[RS-DDH] Rb2Se in Fdd2: calculated E_g^dir = 3.713 eV
[TASK] FeInF6 in R-3 (remark: not the ground state): net spin moment = 0.62 μB per atom